perovskite GdScO3 ((001) film at +3% biaxial strain, space group Cc, pseudocubic axes a ≤ b, single domain at 0 K and fixed strain) was studied in DFT (LDA) (remark: not checked against measurements), where its mean static permittivity equals 19.2, its static permittivity normal to the film equals 17.8, its static permittivity along a equals 19.9, its static permittivity along b equals 20.0 and its static permittivity along c equals 17.8.